Formula; Symmetry; Case; Method; Remark; Formation energy [eV]
LuVO₃; Pnma, #62; neutral vacant O site (Va_O), under oxygen-rich conditions, 8d position at fractional coordinates 0.19, 0.56, 0.69; r2SCAN+U; -; 6.40
Tl₁₀Hg₃Cl₁₆; I4/m, #87; neutral vacant Cl site (VCl), Wyckoff 4e, x = 0, y = 0, z = 0.1, chlorine-rich growth conditions; r2SCAN+rVV10; -; 2.51
CaSn; Cmcm; neutral Ca vacancy, Ca-rich; r²SCAN; -; 2.01
CdInAsS; R3m, #160; neutral vacant Cd site (VCd), Cd-rich chemical potentials; r2SCAN+rVV10; -; 2.93
orthorhombic WP₂; -; neutral vacant W site (VW), W-rich chemical potentials; r²SCAN; -; 3.04
3R-AgInO₂; -; neutral vacant Ag site (VAg), Ag-rich chemical potentials; r²SCAN; -; 1.71
Mn₂(PO₄)Cl; Pna2₁, #33; neutral vacant Cl site (VCl), Cl-rich chemical potentials; r2SCAN+U; -; 4.42
BaZnTe2O7; Ama2; neutral Te vacancy, site 4b at 0.25 0.43 0.25, Te-rich; r²SCAN; -; 5.27
YPt₄In₄; P6₃/mmc, #194; neutral vacant Pt site (VPt), 4f site at (1/3, 2/3, 0.09), Pt-rich limit; r²SCAN; -; 1.65
Sr₃Ga₃SbSi₂O₁₄; P321, #150; neutral vacant Ga site (VGa), Ga-rich chemical potentials; r²SCAN; -; 10.23
WCo₃; P6̄m2, #187; neutral vacant Co site (VCo), 2h (1/3, 2/3, z) site with z = 0.27, under cobalt-rich conditions; r²SCAN; ends as W on Co's site beside a vacancy of W; 0.47
SnVO₂; C2/m, #12; neutral vacant Sn site (Va_Sn), Sn-rich chemical potentials; r2SCAN+U; -; -0.42
Ru₂HfSi; Fm3̄m, #225; neutral vacant Ru site (VRu), Ru-rich chemical potentials; r²SCAN; -; 0.87
Na2Ba2UO2S4; P-1; neutral Na vacancy, Na-rich; r²SCAN; -; 3.64
Ca3Sc2Ge3O12; Ia-3d; neutral Sc vacancy, Sc-rich; r²SCAN; -; 15.44
VNiSi; Pnma, #62; neutral vacant Ni site (Va_Ni), Ni-rich chemical potentials; r²SCAN; -; 2.18
cubic V₃Si; -; neutral vacant Si site (Va_Si), Si-rich chemical potentials; r²SCAN; ends as V on Si's site beside a vacancy of V; 4.42
CuWO₃F₂; P2₁/m, #11; neutral vacant F site (VF), F-rich chemical potentials; r²SCAN; -; 3.61
MgScZr₂N₄; Imma, #74; neutral vacant Mg site (VMg), Mg-rich chemical potentials; r²SCAN; -; 2.39
SrCu2Sn2; C2/m; neutral Sr vacancy, Sr-rich; r²SCAN; -; 3.38
Sr₂CoWO₆; P1̄, #2; neutral vacant O site (VO), 2i, frac. coords. 0.29 0.52 0.29, μ_O at the O-rich limit; r2SCAN+U; -; 5.84
layered perovskite Ca₃Ti₂O₇; -; neutral vacant Ca site (VCa), 8b site (0.19, 0.24, 0.08), under Ca-rich conditions; r²SCAN; -; 9.35
ordered NiGe₀.₁₂₅Si₀.₈₇₅; P1̄, #2; neutral vacant Ni site (VNi), 2i, frac. coords. 0.03 0.33 0.37, μ_Ni at the Ni-rich limit; r²SCAN; -; 1.72
Pd₁₆S₇; I4̄3m, #217; neutral vacant Pd site (VPd), Wyckoff 8c, x = 0.12, y = 0.12, z = 0.12, palladium-rich; r²SCAN; -; 0.50